Formula; Symmetry; Functional; Lowest optical phonon at the zone centre (negative if imaginary) [cm⁻¹]
reidite (ZrSiO4); I4_1/a; DFT (LDA); 202.8